PBE predicts that the (0001) surface of 4H-Ge (20.0 Å film, hydrogen-capped) has a workfunction of 4.33 eV.
PBEsol gives B replacing Si in SnGe3Si2N8 [Imm2, No. 44] (1 in 4) a lattice parameter along the a axis of 5.834 Å, a length of lattice vector b of 5.856 Å, a c of 8.198 Å, an average nearest-neighbor distance at the 6-coordinate dopant site of 2.040 Å and a volumetric strain based on volume per atom of 0.780 %.
r2SCAN gives Zn3Cd2S3Se2 [Cm, No. 8] a volume per atom of 23.0 Å³ per atom.
MACE-MPA-0+D3(BJ) (machine-learned potential) predicts that RbCuTe [P4/nmm, No. 129] has an enthalpy of formation of -0.46 eV/atom.